Computed values

With DFT-PBEsol, we obtain for monoclinic TaNb₃BC₃ in Cm, no. 8 (remark: doubtful: the cell and its end members may not have kept one structure) a mixing enthalpy with respect to Cm TaNb₃B₄ and Cm TaNb₃C₄ of 456.6 meV atom⁻¹.

With WC, we obtain for TaNb3B3C in Cm (remark: doubtful: it includes the strain energy of another functional's geometry) a mixing enthalpy with respect to Cm TaNb₃B₄ and Cm TaNb₃C₄ of 169.6 meV atom⁻¹.